Computed values

Crystal & Space group & System & lab value & Method & Remark & Result \\
\hline
Pb8S5SeTe2 & P2/m & - & - & revM06 & - & theoretical VBM–CBM gap 2.06 eV \\
Al7Ni & I4/mmm & - & - & MACE-MPA-0 (machine-learned potential) & - & K_0 98 GPa \\
CaS3SrZn & Cmcm & lattice fixed to that of BaCaZnS3 & - & HSE06 hybrid DFT & - & theoretical min. direct gap 3.409 eV \\
LiNbPtZn & F-43m & - & - & PET-OMat-S (machine-learned potential) & - & ΔH_f -0.46 eV/atom \\
AlFeMgNb & F-43m & - & - & HSE06 hybrid DFT & - & theoretical min. direct gap 1.652 eV \\
Al2Co & I4/mmm & - & - & EAM (force field) & doubtful: it relaxed to a cell whose proportions differ from the given one's by over 8% & atomic volume 15.2 Å³ per atom \\
C6H5ClN2 & P-1 & at 6 GPa & - & r2SCAN+D3(BJ) & without LO-TO splitting & highest-frequency Γ mode without LO–TO splitting 3345 1/cm \\
NbAs (niobium arsenide) & I4_1md & - & a = 3.452, c = 11.68 Å (NbAs type), density = 7.93 g/cm³ (tetragonal) & r2SCAN meta-GGA & - & unit-cell edge length a 3.456 angstrom; c-axis length 11.78 angstrom; density 7.919 g/cm^3; avg. NN distance r_NN 2.625 angstrom; shortest As–X distance (X in the first shell) 2.625 angstrom; longest As–X distance (X = first-shell neighbor) 2.629 angstrom \\